Task: estimate the DFT (PBEsol) result for the (10-10) surface of Mg2PdGa3 in P63/mmc (4.5 Å film).
Answer: work function φ 3.94 eV

Q: What does WC give for a (110)-oriented surface of tetragonal silver indium selenide (8.6 Å slab) (remark: doubtful: it includes the strain energy of another functional's geometry)?
A: The surface energy γ is 0.33 J m-2.

Q: What does DFT (r2SCAN) give for a neutral vacancy on the tantalum sublattice (V_Ta) in Ti4TaC4 in I4/m (36-atom supercell)?
A: The average outward displacement of the defect's nearest neighbors is 0.091 angstrom and the largest displacement of a host atom is 0.093 angstrom.

Q: What does rMS-RPBEl give for a nanosheet of ruthenium diselenide (RuSe2) in C2/m (1L)?
A: The CBM depth below vacuum is 4.05 eV.

Q: What does hybrid DFT (HSE06) give for a (110)-oriented surface of Mg4ZrZn5 in P4/mmm (4.5 Å slab)?
A: The work function φ is 3.61 eV.

Task: estimate the r2SCAN+D3(BJ) result for a (010)-oriented surface of VMo2 in Cmcm (6.5 Å slab).
Answer: calculated energy band gap 0.00 eV

Task: estimate the DFT (r2SCAN) result for a thin (001)-oriented layer of BaSr (~10 Å thick, outermost Sr replaced by Eu).
Answer: magnetic moment per atom 1.81 μB/atom

Task: estimate the DFT (PBEsol) result for LaAuSi in P63mc.
Answer: lattice parameter along the a axis 4.336 angstrom and unit-cell parameter c 8.330 angstrom